Calculations on N on O's site next to Sr on La's site in hexagonal La2O3 in P-3m1 (charge +3, spin 1/2, on the O site with 4 La at a mean 2.39 Å, about C1 symmetry, nucleus: La with 6 O at 2.34 to 2.64 Å and 1 N at 3.29 Å, 3.29 Å from the atom with the most spin) with PBEsol on HSE06 geometries (remark: the isotropic part lacks core polarization) yield an isotropic hyperfine constant a_iso of ¹³⁹La of 10.7 MHz and a lanthanum-139 axial hyperfine parameter b (with A∥ = a + 2b) of 2.09 MHz.